Calculated properties

PBE+D3 run on In2AlGaO6 (R3) (remark: doubtful: it includes the strain energy of another functional's geometry) finished: energy of mixing from InAlO3 and InGaO3 in the R32 structure = -1.798 meV/atom
PBE run on In4Al3GaO12 (R3) (remark: doubtful: the cell and its end members may not have kept one structure) finished: energy of mixing from InAlO3 and InGaO3 in the R32 structure = 0.712 meV/atom